Simulation summary

Within DFT (PBE), an ultrathin sheet of WMoS4 (tungsten molybdenum sulfide) (-2% in-plane uniaxial strain perpendicular to the shortest lattice vector) is found to have a theoretical direct gap Eg,dir of 1.782 eV.
Within optB88-vdW, trigonal SnSi3Ge4 (P3m1, #156) is found to have a DOS within ~0.2 eV of EF of 0.095 states/eV per atom.